r2SCAN+rVV10 run on bare W(110), surface W atom (bonded to 10 W, and to C of the adsorbate; level with the adsorbate-free surface's top heavy atom) beside the adsorbed product of the step GaMe3 → GaMe2* + Me*, coverage 0.88 per nm² (remark: the product may have lower forms) finished: shortest W–W bond = 2.68 angstrom, maximum bond distance r_max(W–W) = 3.16 angstrom, r(W_surf–C_ads) = 2.27 angstrom